First-principles data

1. Sc2Pd8Te in P4/mmm, Ta(Sc) center, sublattice concentration 1/6: r²SCAN density of electronic states g(E) within roughly 0.4 eV on either side of the Fermi level 0.274 states/eV per atom